Computed values

Ga4AlP2Bi2Sb (Cm, no. 8) was studied in r²SCAN, where its ΔH_f equals -0.22 eV atom⁻¹.
Within optPBE-vdW, TiLaBN (P4/nmm, no. 129) is found to have a DOS near E_F (about ±0.2 eV) of 0.795 states/eV per atom, a degree of spin polarisation around E_F of -8.35 % and a highest spin moment of any atom of 0.791 Bohr magnetons.
Within PET-OMat-S (machine-learned potential), Sn5Ge4Si (Imm2, no. 44) (remark: without LO-TO splitting) is found to have a maximum zone-center phonon frequency (no LO-TO splitting) of 319 1/cm.
Within HSE, AlY2ScO6 (C2/m, no. 12) is found to have a volumetric mass density of 5.111 g cm⁻³, a mean nearest-neighbour (NN) spacing of 1.983 Å, a lattice parameter a of 9.324 Å, a length of lattice vector b of 5.383 Å, a unit-cell parameter c of 5.374 Å and a β (conventional cell) of 123.6 deg.
Within r²SCAN, MnTa3 (Cmmm, no. 65) (same cell size and shape as W3Mn) is found to have a mean nearest-neighbour (NN) spacing of 2.565 Å and a mean distance between the Ta site and its first-shell neighbors of 2.861 Å.
Within LDA (VWN), Cd3MgO4 (P-43m, no. 215) is found to have a theoretical E_gap of 0.39 eV.
Within PET-OMAD-S (machine-learned potential), Ga3AlP2Sb2 (C2, no. 5) (-2% (100) biaxial strain) is found to have a strain-induced change in total energy of 5.802 meV per atom and a mean biaxial stress (tension positive) of -1.978 GPa.
NbWSiC3 (P3m1) (+1.6% biaxial strain in the (10-10) plane) was studied in r²SCAN-L, where its volume equals 12.7 A^3/atom.
Within PBE0, BiBa2Rb2Sb (P-4m2, no. 115) is found to have a theoretical minimum direct band gap of 1.912 eV, a shear modulus (VRH average) of 8.56 GPa, a Young's modulus (Voigt–Reuss–Hill average) of 22.21 GPa, a stiffness matrix element C11 of 29.16 GPa, a stiffness matrix element C12 of 14.95 GPa and a stiffness matrix element C13 of 10.87 GPa.
Within CHGNet 0.3.0 (machine-learned potential), MnZr3O (Pm-3m, no. 221) (-2% uniaxial deformation along [110]) (remark: without LO-TO splitting) is found to have a maximum zone-center phonon frequency (no LO-TO splitting) of 476 1/cm.
Within HISS, KIBr2 (P63/mmc) is found to have a volume of 49.1 A^3/atom.
CuBaO2 (Cmcm, no. 63) was studied in GGA-PBEsol (remark: without LO-TO splitting), where its maximum zone-center phonon frequency (no LO-TO splitting) equals 568 1/cm.
Within PET-OMat-S (machine-learned potential), Ir3RuSr8 (Pm-3m, no. 221) is found to have a Debye temperature Θ_D from the average sound velocity of 164.7 K.
Within GGA-PBEsol, Cu2CaSiS4 (I-42m, no. 121) (remark: without LO-TO splitting) is found to have a maximum zone-center phonon frequency (no LO-TO splitting) of 511 1/cm.
Within HSE, PdNiSi2 (Cm) is found to have a DOS near E_F (about ±0.2 eV) of 0.343 states/eV per atom and an average v_F of 7.016 10⁵ m/s.
Within SevenNet-0 (machine-learned potential), BiLi2Na (Immm, no. 71) is found to have a ΔH_f of -0.49 eV atom⁻¹.
Within PET-OMAD-S (machine-learned potential), Ga2InBSb3P (Cm, no. 8) (same cell size and shape as InGa2BAs3P) is found to have a lowest optical phonon frequency at Γ (imaginary shown as negative) of -38.41 1/cm.
GaAl3P3Sb (Cm) (-3% uniaxial strain along [010]) was studied in r²SCAN-L, where its volume equals 22.0 A^3/atom.
Hf4N (Pm-3m, no. 221) (-2.25% uniaxial deformation along [001]) was studied in HSE03, where its DOS near E_F (about ±0.2 eV) equals 0.820 states/eV per atom, its strain-induced change in total energy equals 5.423 meV per atom and its longitudinal stress in uniaxial tension (+) or compression (−) equals -4.277 GPa.
Within GGA-PBEsol, Ti4IrZn (P4/mmm) is found to have a DOS near E_F (about ±0.2 eV) of 0.670 states/eV per atom, a shear modulus (VRH average) of 75.68 GPa, a Young's modulus (Voigt–Reuss–Hill average) of 194.8 GPa, a stiffness matrix element C11 of 252.1 GPa, a stiffness matrix element C12 of 103.9 GPa and a stiffness matrix element C13 of 125.7 GPa.
Within HSE, Mn2SrP2 (P-3m1, no. 164) (same cell size and shape as CaMn2P2) (remark: doubtful: it relaxed to a cell whose proportions differ from the given one's by over 8%; without LO-TO splitting) is found to have a maximum zone-center phonon frequency (no LO-TO splitting) of 300 1/cm.
Y6Zn4InGa (C2/m) was studied in r²SCAN, where its ΔH_f equals -0.49 eV atom⁻¹.
Zn2SnTe2Se2 (P2) was studied in HISS+SOC, where its theoretical E_gap equals 0.79 eV.
Within HISS, Mo4Nb3Ta (Pmmm, no. 47) (-0.8% uniaxial deformation along [010]) is found to have a DOS near E_F (about ±0.2 eV) of 0.528 states/eV per atom, a strain-induced change in total energy of 0.613 meV per atom and a longitudinal stress in uniaxial tension (+) or compression (−) of -0.747 GPa.